DFT results

Task: estimate the r2SCAN+U result for Li4Fe3Cr3Nb2O16 (Cm).
Answer: ρ 4.57 g/cm³ and signed distance to the hull of all other phases (positive above) 28 meV atom⁻¹

Task: estimate the r2SCAN result for NiAs-type ScTe.
Answer: ρ 5.58 g/cm³, atomization energy per atom 4.49 eV/atom and total DOS at the Fermi energy 0.686 per eV per atom
Experimentally, it has a density of 5.65 g/cm³ (hexagonal, 298 K).